DFT results

compound & symmetry & method & ΔH_f [eV/atom] \\
\hline
Y₂PCl₂ & R-3m, no. 166 & rev-vdW-DF2 & -2.13 \\
RhGe2 & Cmce & DFT (r2SCAN) & -0.31 \\
CoGeAs & Pmn2₁, no. 31 & DFT (r2SCAN) & -0.10 \\
MoNiP & Pnma, no. 62 & DFT (r2SCAN) & -0.55 \\